First-principles data

formula	case	method	remark	result
non-crystalline In-Ga oxide of metal composition In:Ga = 1:2	In atom (with a share of the trapped electrons; neighbours O at 2.08, 2.15, 2.37 and 2.37 Å; nearest metal In at 2.86 Å; 4.79 Å from the defect) at interstitial H (charge -1; as a hydroxyl; nearest metals Ga at 2.5 Å, Ga at 2.5 Å, Ga at 2.5 Å, Ga at 2.6 Å and In at 2.8 Å)	DFT (r2SCAN)	such values missed their lab check, which had only other elements; a learned potential made the glass; metals trap two of the electrons, and in HSE06 such forms are almost never as stable as charge +1; includes a lasting rearrangement of the glass	quadrupole coupling C_Q of ¹¹⁵In -344 MHz; field-gradient asymmetry η 0.40
non-crystalline In-Zn oxide of metal composition In:Zn = 5:1	In atom (bonded to 5 O at 2.07 to 2.15 Å) (the higher in coupling of 2 such), sample 4, generated by quenching, no defect introduced	HSE06 on r2SCAN geometries	such values missed their lab check, which had only other elements; a learned potential made the glass	quadrupole coupling C_Q of ¹¹⁵In 234 MHz
amorphous phase of In-Ga-Zn-O with 2:3:1 cation stoichiometry	In atom (bonded to 5 O; to 6 O without the defect; 2.85 Å from the defect) at interstitial H (charge +1; as a hydroxyl; nearest metals Ga at 2.5 Å, In at 2.7 Å, In at 2.9 Å, Zn at 3.1 Å and Ga at 3.1 Å)	HSE06 on r2SCAN geometries	such values missed their lab check, which had only other elements; a learned potential made the glass	quadrupole coupling C_Q of ¹¹⁵In 296 MHz
amorphous In-Ga oxide (In:Ga = 1:5)	In atom (bonded to 6 O; 2.36 Å from the defect) at an O vacancy (charge +2; the missing O was bonded to 1 In and 2 Ga; nearest metals Ga at 2.1 Å, Ga at 2.3 Å, In at 2.4 Å, Ga at 3.1 Å and Ga at 3.2 Å)	HSE06 on r2SCAN geometries	such values missed their lab check, which had only other elements; a learned potential made the glass; includes a lasting rearrangement of the glass	quadrupole coupling C_Q of ¹¹⁵In 301 MHz
amorphous phase of In-Ga-Zn-O with 2:1:2 cation stoichiometry	In atom (bonded to 5 O; 3.98 Å from the defect) at an O vacancy holding two H (charge 0; as two H on metals; the missing O was bonded to 1 In, 1 Ga and 1 Zn; nearest metals Ga at 1.7 Å, Zn at 2.1 Å, In at 2.2 Å, Zn at 3.4 Å and Ga at 3.5 Å)	DFT (r2SCAN)	such values missed their lab check, which had only other elements; a learned potential made the glass	quadrupole coupling C_Q of ¹¹⁵In 213 MHz; field-gradient asymmetry η 0.14
non-crystalline In-Zn oxide of metal composition In:Zn = 2:1	In atom (bonded to 5 O; 2.19 Å from the defect) at an O vacancy (charge +2; the missing O was bonded to 2 In and 2 Zn; nearest metals Zn at 2.0 Å, In at 2.2 Å, Zn at 2.3 Å, In at 2.4 Å and In at 3.6 Å)	LAK on r2SCAN geometries	such values missed their lab check, which had only other elements; a learned potential made the glass; includes a lasting rearrangement of the glass	quadrupole coupling C_Q of ¹¹⁵In 152 MHz
amorphous phase of In-Ga-Zn-O with 4:1:1 cation stoichiometry	In atom (bonded to 6 O; to 5 O without the defect; 2.66 Å from the defect) at an O vacancy (charge +2; the missing O was bonded to 2 In and 1 Ga; nearest metals In at 2.0 Å, Ga at 2.1 Å, In at 2.7 Å, Zn at 3.1 Å and Ga at 3.1 Å)	HSE06 on r2SCAN geometries	such values missed their lab check, which had only other elements; a learned potential made the glass	quadrupole coupling C_Q of ¹¹⁵In -281 MHz
amorphous phase of In-Ga-Zn-O with 5:1:6 cation stoichiometry	In atom (bonded to 5 O at 2.07 to 2.29 Å), sample 5, generated by quenching, no defect introduced	HSE06 on r2SCAN geometries	such values missed their lab check, which had only other elements; a learned potential made the glass	quadrupole coupling C_Q of ¹¹⁵In -258 MHz
amorphous phase of In-Ga-Zn-O with 1:4:1 cation stoichiometry	In atom (bonded to 5 O; 3.68 Å from the defect) at an O vacancy (charge +2; the missing O was bonded to 2 Ga and 1 Zn; nearest metals Ga at 1.9 Å, Zn at 2.1 Å, Ga at 2.6 Å, Ga at 3.4 Å and Ga at 3.4 Å)	HSE06 on r2SCAN geometries	such values missed their lab check, which had only other elements; a learned potential made the glass; includes a lasting rearrangement of the glass	quadrupole coupling C_Q of ¹¹⁵In -75 MHz
non-crystalline In-Ga oxide of metal composition In:Ga = 3:1	In atom (bonded to 6 O at 2.19 to 2.37 Å), sample 6, generated by quenching, no defect introduced	DFT (r2SCAN)	such values missed their lab check, which had only other elements; a learned potential made the glass	quadrupole coupling C_Q of ¹¹⁵In 171 MHz; field-gradient asymmetry η 0.69
non-crystalline In-Ga oxide of metal composition In:Ga = 2:1	In atom (bonded to 6 O; 2.93 Å from the defect) at interstitial H (charge +1; as a hydroxyl; nearest metals In at 2.5 Å, Ga at 2.6 Å, In at 2.6 Å, Ga at 2.8 Å and In at 2.8 Å)	HSE06 on r2SCAN geometries	such values missed their lab check, which had only other elements; a learned potential made the glass	quadrupole coupling C_Q of ¹¹⁵In 143 MHz
non-crystalline In-Zn oxide of metal composition In:Zn = 1:2	In atom (bonded to 4 O; to 5 O without the defect; 2.33 Å from the defect) at an O vacancy (charge +2; the missing O was bonded to 2 In and 2 Zn; nearest metals In at 2.2 Å, Zn at 2.2 Å, In at 2.3 Å, Zn at 2.8 Å and Zn at 3.4 Å)	HSE06 on r2SCAN geometries	such values missed their lab check, which had only other elements; a learned potential made the glass	quadrupole coupling C_Q of ¹¹⁵In -278 MHz
amorphous In-Ga-Zn oxide (In:Ga:Zn = 2:1:3)	In atom (bonded to 5 O; to 6 O without the defect; 2.41 Å from the defect) at an O vacancy holding two H (charge +2; as one H on metal and a hydroxyl; the missing O was bonded to 3 In and 1 Zn; nearest metals In at 2.0 Å, Zn at 2.3 Å, In at 2.4 Å, In at 2.8 Å and Zn at 2.8 Å)	LAK on r2SCAN geometries	such values missed their lab check, which had only other elements; a learned potential made the glass	quadrupole coupling C_Q of ¹¹⁵In -239 MHz
amorphous phase of In-Ga-Zn-O with 1:2:1 cation stoichiometry	In atom (bonded to 6 O; 3.61 Å from the defect) at interstitial H (charge -1; as a hydroxyl; nearest metals Ga at 2.2 Å, Zn at 2.4 Å, Zn at 2.5 Å, Ga at 2.5 Å and Zn at 2.6 Å)	DFT (r2SCAN)	such values missed their lab check, which had only other elements; a learned potential made the glass; metals trap two of the electrons, and in HSE06 such forms are almost never as stable as charge +1; includes a lasting rearrangement of the glass	quadrupole coupling C_Q of ¹¹⁵In 88 MHz; field-gradient asymmetry η 0.70
amorphous phase of In-Ga-Zn-O with 1:1:2 cation stoichiometry	In atom (bonded to 6 O; 3.93 Å from the defect) at an O vacancy with one H 2.1 Å away (charge -1; as H on metal; the missing O was bonded to 1 Ga and 3 Zn; the metals nearest to the vacant site are Ga at 1.5 Å, Zn at 1.7 Å, Zn at 1.8 Å, Zn at 2.0 Å and Zn at 3.3 Å)	DFT (r2SCAN)	such values missed their lab check, which had only other elements; a learned potential made the glass; it may ionize in a larger cell; metals trap two of the electrons, and in HSE06 such forms are almost never as stable as charge +1	quadrupole coupling C_Q of ¹¹⁵In -230 MHz; field-gradient asymmetry η 0.51
amorphous In-Ga-Zn oxide (In:Ga:Zn = 3:1:1)	In atom (bonded to 6 O; 3.71 Å from the defect) (the higher in coupling of 2 such) at an O vacancy holding one H (charge -1; as H on metal; the missing O was bonded to 2 In, 1 Ga and 1 Zn; nearest metals Zn at 2.0 Å, Ga at 2.1 Å, In at 2.3 Å, In at 2.5 Å and In at 3.2 Å)	DFT (r2SCAN)	such values missed their lab check, which had only other elements; a learned potential made the glass; it may ionize in a larger cell; metals trap two of the electrons, and in HSE06 such forms are almost never as stable as charge +1	quadrupole coupling C_Q of ¹¹⁵In 212 MHz; field-gradient asymmetry η 0.10
amorphous phase of In-Ga-Zn-O with 10:1:1 cation stoichiometry	In atom (bonded to 5 O; 2.45 Å from the defect) at an O vacancy (charge +2; the missing O was bonded to 3 In and 1 Ga; nearest metals Ga at 2.0 Å, In at 2.3 Å, In at 2.4 Å, In at 2.9 Å and In at 3.5 Å)	LAK on r2SCAN geometries	such values missed their lab check, which had only other elements; a learned potential made the glass; includes a lasting rearrangement of the glass; the sign means little, as η is near 1	quadrupole coupling C_Q of ¹¹⁵In -189 MHz
amorphous phase of In-Ga-Zn-O with 2:2:1 cation stoichiometry	In atom (bonded to 5 O; 2.80 Å from the defect) at interstitial H (charge -1; as a hydroxyl; nearest metals In at 2.6 Å, Ga at 2.7 Å, In at 2.8 Å, Ga at 2.8 Å and In at 2.8 Å)	LAK on r2SCAN geometries	such values missed their lab check, which had only other elements; a learned potential made the glass; metals trap two of the electrons, and in HSE06 such forms are almost never as stable as charge +1; includes a lasting rearrangement of the glass	quadrupole coupling C_Q of ¹¹⁵In 176 MHz
amorphous In-Ga-Zn oxide (In:Ga:Zn = 5:1:3)	In atom (bonded to 5 O at 2.09 to 2.23 Å), defect-free, quenched sample 6	DFT (r2SCAN)	such values missed their lab check, which had only other elements; a learned potential made the glass	quadrupole coupling C_Q of ¹¹⁵In 234 MHz; field-gradient asymmetry η 0.70
non-crystalline In-Zn oxide of metal composition In:Zn = 1:1	In atom (bonded to 6 O; 3.80 Å from the defect) at an O vacancy holding one H (charge -1; as H on metal; the missing O was bonded to 3 In; nearest metals In at 2.1 Å, In at 2.2 Å, In at 2.3 Å, Zn at 3.1 Å and Zn at 3.2 Å)	HSE06 on r2SCAN geometries	such values missed their lab check, which had only other elements; a learned potential made the glass; it may ionize in a larger cell; metals trap two of the electrons, and in HSE06 such forms are almost never as stable as charge +1	quadrupole coupling C_Q of ¹¹⁵In -80 MHz
amorphous In-Ga-Zn oxide (In:Ga:Zn = 2:1:1)	In atom (bonded to 5 O; 3.11 Å from the defect) at an O vacancy holding one H (charge +1; as H on metal; the missing O was bonded to 3 In; nearest metals In at 1.9 Å, In at 2.1 Å, In at 2.3 Å, In at 3.1 Å and Ga at 3.3 Å)	DFT (r2SCAN)	such values missed their lab check, which had only other elements; a learned potential made the glass	quadrupole coupling C_Q of ¹¹⁵In -115 MHz; field-gradient asymmetry η 0.71
non-crystalline In$_{2}$O$_{3}$	In atom (bonded to 6 O at 2.14 to 2.19 Å), sample 7, generated by quenching, no defect introduced	DFT (r2SCAN)	such values missed their lab check, which had only other elements; a learned potential made the glass	quadrupole coupling C_Q of ¹¹⁵In 87 MHz; field-gradient asymmetry η 0.53
low-density a-InGaZnO$_{4}$ (ρ = 4.75 g/cm³)	In atom (bonded to 4 O and 1 H; to 5 O without the defect; 1.93 Å from the defect) at an O vacancy holding one H (charge -1; as H on metal; the missing O was bonded to 3 In; nearest metals In at 1.7 Å, In at 1.7 Å, In at 2.2 Å, Zn at 3.1 Å and Zn at 3.3 Å)	DFT (r2SCAN)	such values missed their lab check, which had only other elements; a learned potential made the glass; it may ionize in a larger cell; metals trap two of the electrons, and in HSE06 such forms are almost never as stable as charge +1	quadrupole coupling C_Q of ¹¹⁵In 212 MHz; field-gradient asymmetry η 0.49
amorphous In-Ga-Zn oxide (In:Ga:Zn = 3:2:1)	In atom (bonded to 6 O; 2.87 Å from the defect) at interstitial H (charge -1; as a hydroxyl; nearest metals Ga at 2.3 Å, Ga at 2.6 Å, Zn at 2.6 Å, Ga at 2.7 Å and In at 2.9 Å)	DFT (r2SCAN)	such values missed their lab check, which had only other elements; a learned potential made the glass; it may ionize in a larger cell; metals trap two of the electrons, and in HSE06 such forms are almost never as stable as charge +1	quadrupole coupling C_Q of ¹¹⁵In 154 MHz; field-gradient asymmetry η 0.84